1. BOH* → OH* + B* on Mo(321): RPBE//rev-vdW-DF2 (remark: not checked against measurements) surface reaction energy ΔE, each adsorbate in its own cell -0.34 eV
2. bare Ru(0001), reaction HfCp(NMe2)3 → Hf(C5H5)(NMe2)2* + NMe2* (HfCp(NMe2)3 = (cyclopentadienyl)tris(dimethylamido)hafnium) at a full inhibitor layer of butanal (bound by butanal → C4H7O* + ½ H2; 3.8 per nm²), less one molecule per cell,, 1.57 nm² cell: r2SCAN+rVV10 (remark: not checked against measurements; the inhibitors move aside, over an unknown barrier) reaction energy from the separated reactants to the adsorbed products -0.99 eV